Simulation summary

[DFT (r2SCAN)] Ca₂Mg₅Zn₂Al (P4/mbm, tetragonal): formation enthalpy = -0.1 eV/atom
[DFT (r2SCAN)] Ca2Au6Sb (P-3m1): formation enthalpy = -0.6 eV/atom
[DFT (r2SCAN)] BiMgO₂F (P4mm, tetragonal): formation enthalpy = -2.4 eV/atom
[DFT (r2SCAN)] CsRbZnSn (P21/m): formation enthalpy = -0.2 eV/atom
[DFT (r2SCAN)] MnPdRh2S8 (P2/m): formation enthalpy = -0.4 eV/atom
[r2SCAN+rVV10] Fr₃SiSe₃ (C2/m, monoclinic): formation enthalpy = -1.2 eV/atom
[r2SCAN+rVV10] Rb₃NpPu₃Te₈ (R3̄m, rhombohedral): formation enthalpy = -1.4 eV/atom
[r2SCAN+rVV10] CuUBr6 (C2): formation enthalpy = -1.2 eV/atom
[r2SCAN+U] Sr2CoWO6 (C2/m): formation enthalpy = -2.6 eV/atom
[DFT (r2SCAN)] Sr3Ag4Zn2 (C2/m): formation enthalpy = -0.3 eV/atom
[r2SCAN+U] Pb₈MnSi₆O₂₁ (R3̄c, rhombohedral): formation enthalpy = -2.3 eV/atom
[DFT (r2SCAN)] LaRh₃Sb₂ (C2/m, monoclinic): formation enthalpy = -0.8 eV/atom
[r2SCAN+rVV10] C₃₂H₂₆F₁₀N₂O₄ (P1̄, triclinic): formation enthalpy = -0.4 eV/atom
[DFT (r2SCAN)] Hf2CoP (P21/m): formation enthalpy = -0.9 eV/atom
[r2SCAN+rVV10] CsCuUSe₃ (Cmcm, orthorhombic): formation enthalpy = -1.3 eV/atom
[r2SCAN+rVV10] C₁₃H₁₇NO₃SSe₂ (P1̄, triclinic): formation enthalpy = -0.2 eV/atom